Q: What does r2SCAN meta-GGA give for a substitutional Ce impurity at the Al site in ScAl₇N₈ (space group Cm, #8) (an ordered alloy, on the 2a site with 4 N neighbours at a mean 1.91 Å) (remark: this charge state isn't settled)?
A: The Bader charge of the Ce atom in charge state +2 is 2.04 e.